Ba2AgAuAs2 (P-6m2) | r2SCAN+rVV10 (remark: metallic, and in good metals electrons carry most of the heat) | B/G ratio: 1.63 | longitudinal sound velocity: 3.74 km s⁻¹ | transverse sound velocity: 2.17 km s⁻¹ | average sound velocity: 2.41 km s⁻¹ | θD: 239 K | minimal lattice thermal conductivity (k_min): 0.50 W m-1 K-1
Ba2InO3Br (P4/nmm) | r2SCAN | B/G ratio: 1.72 | longitudinal sound velocity: 4.06 km s⁻¹ | transverse sound velocity: 2.32 km s⁻¹ | average sound velocity: 2.58 km s⁻¹ | θD: 282 K | minimal lattice thermal conductivity (k_min): 0.65 W m-1 K-1
Sc2RuGa8 (P4/mmm) | r2SCAN (remark: metallic, and in good metals electrons carry most of the heat) | B/G ratio: 1.83 | longitudinal sound velocity: 4.94 km s⁻¹ | transverse sound velocity: 2.78 km s⁻¹ | average sound velocity: 3.09 km s⁻¹ | θD: 359 K | minimal lattice thermal conductivity (k_min): 0.89 W m-1 K-1
CaY2Zr3N6 (C2/m) | r2SCAN (remark: metallic, and in good metals electrons carry most of the heat) | B/G ratio: 1.35 | longitudinal sound velocity: 8.18 km s⁻¹ | transverse sound velocity: 4.99 km s⁻¹ | average sound velocity: 5.51 km s⁻¹ | θD: 695 K | minimal lattice thermal conductivity (k_min): 1.8 W m-1 K-1